Computed values

GGA-PBE gives ZrNi2Te (Fm-3m) a mass density of 8.51 g/cm3, an energy above the convex hull of competing phases of 405 meV atom⁻¹, a crystal binding energy relative to isolated atoms of 4.71 eV atom⁻¹ and a density of states at the Fermi level of 0.62 per eV per atom. GGA-PBE gives La3Sn (Pm-3m) a mass density of 6.92 g/cm3, an energy above the convex hull of competing phases of -16 meV atom⁻¹, a crystal binding energy relative to isolated atoms of 4.45 eV atom⁻¹ and a density of states at the Fermi level of 1.46 per eV per atom. r²SCAN gives trigonal barium zincate (BaZnO2) (P3121) a mass density of 5.80 g/cm3, an energy above the convex hull of competing phases of -11 meV atom⁻¹ and a crystal binding energy relative to isolated atoms of 4.56 eV atom⁻¹. r²SCAN predicts that monoclinic Tb2Ni2B2C2H (Pm) (non-spin-polarized) has a mass density of 8.14 g/cm3 and a density of states at the Fermi level of 0.265 per eV per atom. r²SCAN+rVV10 gives tetragonal WOSe2 (P4/nbm) a mass density of 5.36 g/cm3, an energy above the convex hull of competing phases of 345 meV atom⁻¹ and a crystal binding energy relative to isolated atoms of 4.90 eV atom⁻¹. r²SCAN+rVV10 predicts that half-Heusler SnRhNb has a mass density of 8.99 g/cm3, an energy above the convex hull of competing phases of -148 meV atom⁻¹ and a crystal binding energy relative to isolated atoms of 5.94 eV atom⁻¹. Experiment gives SnRhNb (F-43m) a density of 9.06 g/cm³ (AgAsMg type, powder, X-ray density). r²SCAN predicts that cubic Mg2ScLa (Fm-3m) has a mass density of 3.54 g/cm3, an energy above the convex hull of competing phases of 47 meV atom⁻¹, a crystal binding energy relative to isolated atoms of 2.91 eV atom⁻¹ and a density of states at the Fermi level of 1.13 per eV per atom. r²SCAN+rVV10 gives orthorhombic titanium oxydichloride (TiOCl2) (Imm2) a mass density of 2.90 g/cm3, an energy above the convex hull of competing phases of 84 meV atom⁻¹ and a crystal binding energy relative to isolated atoms of 4.96 eV atom⁻¹. As measured, TiOCl2 (phase not stated) has a density of 2.45 g/cm³ (298 K).